First-principles data

formula, space group, functional, transverse speed of sound in a polycrystal [km/s], elastic Debye temperature [K]
hexagonal As1 Cs1 Na1 Rb1, "P6₃mc, no. 186", DFT-PBEsol, 1.462, 145.1